In experiments on YN (Fm-3m), the band gap is 1.5 eV. GW (G0W0@HSE06) gives rock-salt YN a calculated VBM–CBM gap of 1.15 eV.
DFT-PBEsol gives Al3AuCoPdHf3 (space group No. 174) a formation energy per atom of -0.65 eV/atom.
hybrid DFT (HSE06) predicts that ScGdY2S6 (space group No. 12) has a calculated VBM–CBM gap of 1.46 eV.
HLE17 gives monoclinic ZrO2 (remark: doubtful) a mh* (harmonic average over directions) of 2.471 mₑ.
DFT-PBEsol gives InCoHf2 (space group No. 123) a formation energy per atom of -0.27 eV/atom.
hybrid DFT (HSE06) gives HgLi2GeS2Se2 (space group No. 42) (+2% equibiaxial strain in (001)) a longest S–X distance (X = first-shell neighbor) of 2.663 Å and an out-of-plane strain normal to (001) of -2.499 %.
MACE-MPA-0 (machine-learned potential) gives Mg2GdCu (space group I4/mmm) an atomic volume of 21.5 Å3/atom.
DFT-PBEsol gives ordered CdS0.6Te0.4 (space group No. 44) an atomic volume of 28.2 Å3/atom.
DFT-PBEsol predicts that MnFe3 (space group P63/mmc) (remark: doubtful) has a min. optical phonon freq. at Γ (imag. as negative) of 165.7 cm-1.
DFT (r2SCAN) predicts that CdFeC2O6 (space group R-3) (no spin) has an atomic volume of 9.8 Å3/atom.
DFT-PBEsol gives GaCrB2O6 (space group No. 148) (+0.75% uniaxial strain parallel to [0001]) (remark: doubtful) an average electron effective mass of 2.48 mₑ.
PET-MAD-S 1.6 (machine-learned potential) predicts that Ga2Sb2Se3Te3 (space group No. 44) (remark: doubtful: it relaxed to a cell whose proportions differ from the given one's by over 8%) has a min. optical phonon freq. at Γ (imag. as negative) of -87.16 cm-1.
DFT-PBEsol gives Zr2Ta2NbCo (space group C2/m) an atomic volume of 18.1 Å3/atom.
HSE06+D3(BJ) gives C26H17F2NO4 (space group No. 2) a calculated minimum direct energy gap of 3.797 eV.
DFT-PBEsol gives Hg2Zn3MgTe6 (space group No. 5) (-1.6% equibiaxial strain in (001)) a calculated VBM–CBM gap of 0.66 eV.
PET-OMat-S (machine-learned potential) predicts that Sn4AgNi2 (space group No. 166) has a formation energy per atom of -0.16 eV/atom.